DFT results

Bi2O2BrI (P4mm, tetragonal) / PET-OMat-S+D3(BJ) (machine-learned potential) / wavenumber of the lowest-lying optical phonon at the Brillouin zone centre (negative if imaginary): 56.10 cm⁻¹